Calculated properties

zinc ruthenium oxide ZnRuO4 [#13]; Boltzmann equation in r²SCAN; off-diagonal fraction κOD/κL at 300 K (BTE, r2SCAN) 7.03 %; mean phonon Γ/ω (r2SCAN, 300 K) 2.5 %
chalcopyrite magnesium silicon diphosphide, gap: G0W0, wavelength: 589, thickness: 500; r²SCAN with independent particles and G0W0's gap, at long wavelengths; n(0) (IPA) 2.696; IPA birefringence Δn(0) in the static limit 0.017
intermetallic Sr3Au2 [#148], (10-10) face; r2SCAN; surface energy σ 0.52 J m⁻²
scandium tantalum boride Sc2TaB6 [#191]; the bands' velocities (r²SCAN, with PBEsol's spin-orbit correction); Drude plasma energy at the r2SCAN level, with any correction for the spin-orbit interaction 5.04 eV